DFT results

compound & system & functional & result \\
\hline
gaseous In(allyl)Me2⁻ & doublet, anion of: (allyl)dimethylindium & ωB97X-D3(BJ) & q_Hirshfeld(In) 0.13 e; Hirshfeld partial charge on the allyl moiety -0.44 e; Hirshfeld partial charge on each Me ligand -0.34 e; In Hirshfeld spin population 0.72; net Hirshfeld spin on the allyl (C3H5) group 0.10; Hirshfeld spin population on each methyl ligand 0.09 \\
gaseous InCp3⁻ & doublet, rearranged, anion of: tris(cyclopentadienyl)indium & ωB97X-D3(BJ) & q_Hirshfeld(In) 0.46 e; In Hirshfeld spin population 0.52 \\
gaseous InCl2(iPr-amd)⁻ & doublet, anion of: dichloro(N,N'-diisopropylacetamidinato)indium & ωB97X-D3(BJ) & q_Hirshfeld(In) 0.32 e; Hirshfeld q_min(Cl) -0.44 e; most positive chlorine Hirshfeld atomic charge -0.42 e; q_Hirshfeld(N,N'-diisopropylacetamidinato) -0.46 e; In Hirshfeld spin population 0.64; least positive Hirshfeld spin population of any chlorine atom 0.08 \\